First-principles data

With DFT-PBEsol, we obtain for NaCl [Fm$\bar{3}$m] (pure shear stress on the (110) plane in the [1$\bar{1}$0] direction) (remark: past the first instability in r2SCAN) a true shear stress (at 28% shear strain) of 2.54 GPa.
Calculations on Pd$_2$Si [P$\bar{6}$2m] (Fe$_2$P-type, (01$\bar{1}$0)[0001] shear, other stress components relaxed) with DFT-PBEsol (remark: past the first instability in r2SCAN) yield a true shear stress (at 10.5% shear strain) of 10.4 GPa, a true shear stress (at 14% shear strain) of 12.9 GPa, a true shear stress (at 15.8% shear strain) of 13.5 GPa and a true shear stress (at 17.5% shear strain) of 13.0 GPa.
Calculations on Mo$_5$Si$_3$ [I4/mcm] (W$_5$Si$_3$-type, (110)[1$\bar{1}$1] shear, other stress components relaxed) with DFT-PBEsol yield a true shear stress (at 21% shear strain) of 19.0 GPa, a true shear stress (at 23.3% shear strain) of 19.5 GPa, a true shear stress (at 24.5% shear strain) of 19.4 GPa and a true shear stress (at 25.4% shear strain) of 19.1 GPa.
With RPBE, we obtain for PtAl$_2$ [Fm$\bar{3}$m] (fluorite, sheared on the (111) plane in the [11$\bar{2}$] direction, all other stresses relaxed to zero) (remark: past the first instability in r2SCAN) a true shear stress (at 33.2% shear strain) of 9.68 GPa.